Computed values

InGa$_{3}$Se$_{4}$, Al replacing Ga (AlGa) (site 3 of 3) in a sheet, sublattice concentration 1/12 by PBEsol (remark: doubtful) -> electron affinity 4.04 eV
hexagonal Y$_{3}$Ge$_{5}$ in P$\bar{6}$2c by r²SCAN -> density of states within about 0.4 eV of the Fermi level 0.285 states/eV per atom
Ga5PAs2Sb2 in P1, neutral Li interstitial, 30-atom cell, from the pure elements by PBEsol (remark: doubtful) -> defect formation energy -0.18 eV
CdZn5SSe5 in P3m1, In substituting for Zn (site 1 of 5), 1 in 15 by LDA (remark: doubtful: the moment doesn't fit the electron count, so bands are partly filled on this k-mesh) -> net spin moment of the cell 0.875 μB, largest spin moment on one atom 0.292 μB
Zr$_{3}$Ti$_{2}$O$_{5}$ in C2/m by r²SCAN -> energy of mixing from TiO and ZrO in the C2/m structure 22.27 meV/atom
CoPt$_{5}$, film, in (110) orientation,, approx. thickness: 8 Å, orientation: {100} (parent cubic basis), substitution: Ni for outermost Co by HSE06 -> net moment 0.50 μB/atom
CaBi$_{2}$O$_{6}$ in P$\bar{3}$1m by SCAN+rVV10 -> hole mass (harmonic mean over directions) 3.666 m_e
CrMnIrSi, film, in (110) orientation,, thickness ≈ 8 Å, Nb substituted for the outermost Cr by r²SCAN (remark: doubtful) -> calculated band gap 0.00 eV
Zr$_{2}$Pt$_{2}$Te$_{3}$Se$_{5}$ in Pm by rSCAN -> density of states within about 0.4 eV of the Fermi level 0.188 states/eV per atom
CoPt3Ni3 in Imm2, (010) surface, 9.0 Å film by EAM (force field) -> surface energy 2.34 J/m2
wurtz-stannite Li$_{2}$CdGeO$_{4}$, Zn replacing Cd (ZnCd), sublattice concentration 1/4 by r²SCAN -> median energy of the optical transitions 10.19 eV
RbCa$_{2}$Cl$_{5}$ in Immm, (100) facet, t$_{film}$ = 8.4 Å by r²SCAN -> ionization energy 6.97 eV
Au$_{2}$Ag$_{3}$ in Immm, (001) facet, t$_{film}$ = 7.2 Å by r²SCAN -> surface energy 1.04 J/m2
MnCo$_{3}$Ga$_{2}$ in Cmmm by r²SCAN (remark: doubtful) -> energy of formation -0.21 eV/atom
La$_{2}$Au$_{4}$Ag$_{3}$, film, in (001) orientation,, slab thickness of about 7 Å, surface indexed in the ordered cell by PBEsol -> lattice constant a 5.472 Å, lattice constant b 9.415 Å, mean distance to the nearest neighbour 2.881 Å, height between the outermost atoms 4.804 Å
Fe$_{3}$Ni in R$\bar{3}$m, neutral vacancy on the Ni sublattice (VNi), Ni-rich case, periodic cell with 32 atoms by PBEsol -> defect formation energy 1.93 eV
PdNi$_{5}$ in P$\bar{3}$m1, (10$\bar{1}$0) facet, t$_{film}$ = 6.6 Å by MEAM (force field) -> surface energy 1.78 J/m2
V$_{5}$Au in Cmmm, Ag replacing Au (Ag$_{Au}$), sublattice concentration 1/4 by TM -> density of states within about 0.4 eV of the Fermi level 1.024 states/eV per atom
Ir4Ni5 in I4/mmm, (110) surface, 5.5 Å film by HSE06 -> work function 5.14 eV
Cd$_{4}$ZnSTe$_{4}$ in Imm2, (100) facet, t$_{film}$ = 6.7 Å by HSE06 (remark: doubtful: the cells may differ in a second way, such as a distortion that only some of them made, so their differences needn't come from the stated change) -> calculated smallest direct gap 2.068 eV
intermetallic NbMnRh6 in P4/mmm by r²SCAN -> density of states within about 0.4 eV of the Fermi level 0.881 states/eV per atom, spin polarisation near the Fermi level 13.86 %, largest spin moment on one atom 3.954 μB
Hf$_{3}$PtSe$_{8}$ in C2/m by r2SCAN+D3(BJ)-ATM -> mean electron mass 0.44 m_e
Sc$_{3}$HfC$_{2}$Sb$_{2}$ in P3m1, Zr replacing Sc (ZrSc) (site 2 of 3), sublattice concentration 1/12 by LDA (remark: doubtful: it includes the strain energy of another functional's geometry) -> substitution energy -0.18 eV
europium diiodide in Pbca, (001) facet, t$_{film}$ = 8.1 Å by PBEsol -> mean distance to the nearest neighbour 3.103 Å, distance between the film's outermost nuclei 6.563 Å, shortest distance between two atoms 3.046 Å
Sc$_{3}$Au$_{2}$Al$_{3}$Zn in Cm by r²SCAN -> density 6.902 g/cm³, mean distance to the nearest neighbour 2.663 Å, lattice constant a 9.876 Å, lattice constant b 4.406 Å, lattice constant c 8.471 Å, β of the conventional cell 118.2 °
monocalcium aluminate in P2$_{1}$/m by r²SCAN -> calculated widest gap near the Fermi level 5.789 eV, calculated gap between filled and empty levels 5.789 eV
AgPbI$_{3}$ in Cmc2$_{1}$, freestanding sheet, 2-layer by LDA -> electron affinity 4.06 eV
Hf$_{3}$TiTe$_{8}$ in R$\bar{3}$m, freestanding sheet, 1L by HSE06+D3(BJ) -> work function 4.81 eV
Ga$_{6}$Al$_{2}$P$_{3}$As$_{5}$ in Pm by HSE06 -> calculated widest gap near the Fermi level 1.923 eV, calculated gap between filled and empty levels 1.923 eV
cubic CaSiO3 perovskite in Pm-3m, Mg substituting for Si, 1 in 8 by HSE06 (remark: doubtful: the cell's symmetry or starting geometry may have kept it from a lower structure) -> calculated gap between filled and empty levels 0.000 eV
Hf$_{3}$ZrCN$_{2}$ in R3m by HSE06 (remark: doubtful: it includes the strain energy of another functional's geometry) -> energy of formation -1.33 eV/atom
AgSn$_{2}$As$_{3}$ in Cc, S replacing As (SAs) (site 1 of 3), sublattice concentration 1/18 by HSE06 (remark: doubtful: it includes the strain energy of another functional's geometry) -> substitution energy 0.29 eV